Crystal; System; Functional; Remark; Result
pristine (101̄0) face of GaN; ordered monolayer of the phosphonic acid C18H39O3P (R-PO(OH)2 → RPO3H* + H*, R = octadecyl, H* on a surface anion), grafting density 2.43 molecules/nm², 2 per simulation cell; optB88-vdW on rev-vdW-DF2 geometries; "this kind of calculation missed its lab check; such changes were mostly too negative; protons moved, so the layer isn't quite the equation's product"; change in work function on coating (the step in the vacuum level, with no band bending) 0.70 eV
pristine (110) face of NiAl; ordered monolayer of the thiol C8H18S (R-SH → RS* + ½ H2, R = octyl), grafting density 3.46 molecules/nm², 2 per simulation cell; rev-vdW-DF2; "this kind of calculation missed its lab check; such changes were mostly too negative"; change in work function on coating -1.07 eV
pristine (101̄0) face of AlN; ordered monolayer of the phosphonic acid C11H26NO3P (R-PO(OH)2 → RPO3H* + H*, R = 11-aminoundecyl, H* on a surface anion), grafting density 3.24 molecules/nm², 1 per simulation cell; optB88-vdW on rev-vdW-DF2 geometries; "this kind of calculation missed its lab check; such changes were mostly too negative; protons moved, so the layer isn't quite the equation's product"; change in work function on coating (the step in the vacuum level, with no band bending) 0.04 eV
pristine (111) facet of Al; ordered monolayer of the alkyne C14H26 (R-C≡CH → RCC* + ½ H2, R = dodecyl), grafting density 3.63 molecules/nm², 1 per simulation cell; BEEF-vdW on rev-vdW-DF2 geometries; "this kind of calculation missed its lab check; such changes were mostly too negative; a thicker slab binds a little more weakly"; change in work function on coating -1.15 eV
bare rutile SnO2(110); ordered monolayer of the carboxylic acid C19H38O2 (R-COOH → RCOO* + H*, R = octadecyl, H* on a surface anion), 2.33 molecules per nm², 1 per cell; optB88-vdW on rev-vdW-DF2 geometries; "this kind of calculation missed its lab check; sensitive to the slab's thickness; such changes were mostly too negative"; change in work function on coating (the step in the vacuum level, with no band bending) -1.92 eV
wurtzite ZnO, clean (101̄0) surface; ordered monolayer of the amine C10H6F17N (R-NH2 → RNH2*, R = 1H,1H,2H,2H-perfluorodecyl), grafting density 2.98 molecules/nm², 1 per simulation cell; BEEF-vdW on rev-vdW-DF2 geometries; "this kind of calculation missed its lab check; such changes were mostly too negative"; change in work function on coating (the step in the vacuum level, with no band bending) -0.76 eV
theta-TaN(0001) terminated by Ta; ordered monolayer of the phosphonic acid C18H39O3P (R-PO(OH)2 → RPO3H* + ½ H2, R = octadecyl), grafting density 3.84 molecules/nm², 2 per simulation cell; rev-vdW-DF2; "this kind of calculation missed its lab check; such changes were mostly too negative; a head's P has sunk onto the metal, so it's no plain phosphonate; a packing that reacted further is lower, so the layer may not last; a proton has passed between the heads, so the equation gives their average form"; change in work function on coating -2.15 eV
pristine (110) facet of Ta; ordered monolayer of the thiol C12H23F3S (R-SH → RS* + ½ H2, R = 12,12,12-trifluorododecyl), grafting density 4.35 molecules/nm², 1 per simulation cell; r²SCAN+rVV10 on rev-vdW-DF2 geometries; "this kind of calculation missed its lab check; such changes were mostly too negative"; change in work function on coating -1.28 eV
clean hexagonal La₂O₃(0001) slab; ordered monolayer of the alcohol C8H18O (R-OH → RO* + H*, R = octyl, H* on a surface anion), grafting density 3.74 molecules/nm², 2 per simulation cell; r²SCAN+rVV10 on rev-vdW-DF2 geometries; "this kind of calculation missed its lab check; such changes were mostly too negative; includes a rearrangement of the surface"; change in work function on coating (the step in the vacuum level, with no band bending) -1.26 eV
pristine (111) facet of Ag; ordered monolayer of the phosphonic acid C12H24F3O3P (R-PO(OH)2 → RPO3H* + ½ H2, R = 12,12,12-trifluorododecyl), grafting density 4.63 molecules/nm², 1 per simulation cell; rev-vdW-DF2; "this kind of calculation missed its lab check; such changes were mostly too negative"; change in work function on coating 0.77 eV
pristine (110) face of RuO₂; ordered monolayer of the thiol C8H18S (R-SH → RS* + H*, R = octyl, H* on a surface anion), grafting density 3.4 molecules/nm², 2 per simulation cell; r²SCAN+rVV10 on rev-vdW-DF2 geometries; "this kind of calculation missed its lab check; r2SCAN+rVV10's magnetism here may be an artefact; such changes were mostly too negative; without spin, though the layer may be magnetic"; change in work function on coating -0.75 eV
α-quartz SiO2(10-10) with 7.6 vicinal silanols per nm²; ordered monolayer of the aminosilane C8H21NSi (O-H* + R-SiMe2(NMe2) → O-SiMe2R* + HNMe2, R = butyl), grafting density 2.55 molecules/nm², 2 per simulation cell; optB88-vdW on rev-vdW-DF2 geometries; "this kind of calculation missed its lab check; such changes were mostly too negative"; change in work function on coating (the step in the vacuum level, with no band bending) -1.11 eV